Simulation summary

## amorphous In-Ga-Zn oxide (In:Ga:Zn = 4:1:1), In atom (with a share of the trapped electrons; neighbours O at 2.14, 2.15, 2.19 and 2.23 Å; nearest metal In at 2.87 Å; 2.23 Å from the defect) at an O vacancy (charge 0; the missing O was bonded to 3 In and 1 Zn; nearest metals In at 1.9 Å, In at 2.2 Å, Zn at 2.5 Å, In at 2.6 Å and Ga at 3.2 Å)
DFT (r2SCAN) results
remark: not checked against measurements; a learned potential made the glass; with the core hole its sign may differ
initial-state In 1s binding-energy shift (relative to its element's mean in the defect-free film): 0.19 eV
initial-state In 1s binding-energy shift (relative to the same atom without the defect): -0.06 eV

## amorphous In-Zn oxide (In:Zn = 2:1), In atom (with a share of the trapped electrons; neighbours O at 2.08, 2.26, 2.26, 2.35 and 2.49 Å; nearest metal In at 3.02 Å; 2.81 Å from the defect) at interstitial H (charge -1; as a hydroxyl; nearest metals In at 2.6 Å, In at 2.8 Å, In at 2.8 Å, In at 2.8 Å and In at 3.2 Å)
DFT (r2SCAN) results
remark: not checked against measurements; a learned potential made the glass; it may ionize in a larger cell; metals trap two of the electrons, and in HSE06 such forms are almost never as stable as charge +1; includes a lasting rearrangement of the glass; without the cell's charged background, about 0.2 eV higher per unit of positive charge; with the core hole its sign may differ
initial-state In 1s binding-energy shift (relative to its element's mean in the defect-free film): 0.17 eV
initial-state In 1s binding-energy shift (relative to the same atom without the defect): 0.06 eV

## amorphous phase of In-Ga-Zn-O with 10:1:1 cation stoichiometry, In atom (bonded to 6 O; 3.70 Å from the defect) at an O vacancy holding one H (charge +1; as H on metal; the missing O was bonded to 2 Ga and 1 Zn; nearest metals Ga at 1.8 Å, Zn at 1.9 Å, Ga at 2.8 Å, Ga at 3.2 Å and In at 3.5 Å)
DFT (r2SCAN) results
remark: not checked against measurements; a learned potential made the glass; without the cell's charged background, about 0.2 eV higher per unit of positive charge; with the core hole its sign may differ
initial-state In 1s binding-energy shift (relative to its element's mean in the defect-free film): -0.07 eV
initial-state In 1s binding-energy shift (relative to the same atom without the defect): 0.17 eV

## amorphous ternary oxide containing indium and zinc in a mole ratio of 5 to 1, In atom (bonded to 5 O; 2.77 Å from the defect) at interstitial H (charge +1; as a hydroxyl; nearest metals In at 2.6 Å, In at 2.8 Å, In at 2.9 Å, In at 2.9 Å and In at 3.1 Å)
DFT (r2SCAN) results
remark: not checked against measurements; a learned potential made the glass; without the cell's charged background, about 0.2 eV higher per unit of positive charge; with the core hole its sign may differ
initial-state In 1s binding-energy shift (relative to its element's mean in the defect-free film): 0.33 eV
initial-state In 1s binding-energy shift (relative to the same atom without the defect): 0.14 eV